Simulation summary

the Σ5 (310)[001] symmetric tilt CSL boundary in L1₂ Al₃Sc with Al substituted by Mg (A = 1.06 nm² per solute) was studied in RPBE (remark: not checked against measurements), where its minimum segregation energy over all sites, relative to a substitutional site in bulk Al₃Sc (negative if bound) equals -0.29 eV.